Pd4AgAl in P4/mmm / r2SCAN / colour CIELAB (L*) 79 / colour CIELAB (a*) 2 / colour CIELAB (b*) 3 / colour CIELAB (C*) 4
BaLaCu₂Sb₂ in P-3m1 / r2SCAN+rVV10 / colour CIELAB (L*) 73 / colour CIELAB (a*) 5 / colour CIELAB (b*) 10 / colour CIELAB (C*) 11